1. amorphous Al2O3 film surface with an areal OH density of 7.2/nm², reaction O-H* + MoO2Br2 → O-MoO2Br* + HBr at a full inhibitor layer of acetic acid (bound by AcOH + OH* → C2H3O2* + H2O; 5.4 per nm²), less one molecule per cell,, 1.11 nm² supercell: r²SCAN+rVV10 (remark: one patch of a glass that a learned potential made; the reference layer relaxed to a lower form; the slab has a lower form) reacting H-Br distance at the transition state 1.59 Å
2. amorphous SiO2 film surface with an areal OH density of 4.1/nm², reaction O-H* + MoO2Br2 → O-MoO2Br* + HBr at a full inhibitor layer of bis(dimethylamino)dimethylsilane (bound by SiMe2(NMe2)2 + H* → SiC4H12N* + C2H7N; 2.1 per nm²), less one molecule per cell,, 1.45 nm² supercell: r²SCAN+rVV10 (remark: an unconfirmed saddle; one patch of a glass that a learned potential made; the reference layer relaxed to a lower form; the slab has a lower form) reacting H-Br distance at the transition state 1.53 Å, reacting Mo-O distance at the transition state 2.03 Å, reacting O-H distance at the transition state 1.47 Å, reacting Mo-Br distance at the transition state 3.74 Å
3. amorphous Si3N4 with 4.3 NH2 and 4.3 NH per nm², reaction N-H* + MoO2Br2 → N-MoO2Br* + HBr at a full inhibitor layer of acetic acid (bound by AcOH + NH2* → C2H3O2* + NH3; 4.3 per nm²), 1.16 nm² cell: r²SCAN+rVV10 (remark: one patch of a glass that a learned potential made; the slab has a lower form) reacting H-Br distance at the transition state 1.59 Å, reacting Mo-N distance at the transition state 1.97 Å, reacting N-H distance at the transition state 1.50 Å, reacting Mo-Br distance at the transition state 3.01 Å